Computed values

LuAgSe2 (space group R-3m)
functional: r²SCAN+rVV10
volume: 23 Å³ per atom